First-principles data

According to r²SCAN+rVV10, Zn-Ta co-doped wurtzite GaN with 16.7% Zn and 8.33% Ta on the cation sites (unstressed, one Ga$_{36}$Zn$_{8}$Ta$_{4}$N$_{48}$ SQS, uniform polarity inversion across the flat-layer hexagonal state) (remark: this method missed its lab check; real films switch at far lower fields) has an intrinsic E$_{c}$ from the steepest slope of the path (forward) of 34.1 MV/cm and an E$_{c}$ (intrinsic, max. path slope, backward) of 33.0 MV/cm. At the DFT (PBEsol) level, a single Cu adatom at an A step (with a square microfacet), with Ag in every second site of its edge, of Cu(111) (remark: the same calculation in r2SCAN+rVV10 missed its lab check on metal adatoms; the added element's arrangement is assumed) shows an adsorption energy of the adatom attached to the step from the lower terrace, free-atom reference (negative = bound) of -3.704 eV. According to scalar-relativistic r²SCAN, the krypton–molybdenum neutral-atom pair in isolation (lowest-energy state found, separate α and β spatial orbitals) has a ⟨S²⟩ at 1.3 Å of 2.01, a ⟨S²⟩ at 1.4 Å of 6.02, a ⟨S²⟩ at 1.5 Å of 6.02, a ⟨S²⟩ at 1.6 Å of 6.03, a ⟨S²⟩ at 1.8 Å of 6.03 and a ⟨S²⟩ at 2 Å of 6.04. According to optB88-vdW//rev-vdW-DF2, the SiCl adlayer on the Si-terminated ZrSi$_{2}$(021) surface (c < a < b) (in-plane cell area 0.92 nm²) (remark: not checked against measurements) has an integral formation energy per adsorbate at 1.1 nm⁻² coverage, vs. SiH$_{4}$(g), HCl(g) and H$_{2}$(g) of -1.60 eV, an integral formation energy per adsorbate at 2.2 nm⁻² coverage, vs. SiH$_{4}$(g), HCl(g) and H$_{2}$(g) of -1.45 eV, an integral formation energy per adsorbate at 3.3 nm⁻² coverage, vs. SiH$_{4}$(g), HCl(g) and H$_{2}$(g) of -1.45 eV, an integral formation energy per adsorbate at 5.5 nm⁻² coverage, vs. SiH$_{4}$(g), HCl(g) and H$_{2}$(g) of -1.28 eV, an integral formation energy per adsorbate at 6.6 nm⁻² coverage, vs. SiH$_{4}$(g), HCl(g) and H$_{2}$(g) of -1.24 eV and an integral formation energy per adsorbate at 7.6 nm⁻² coverage, vs. SiH$_{4}$(g), HCl(g) and H$_{2}$(g) of -1.19 eV.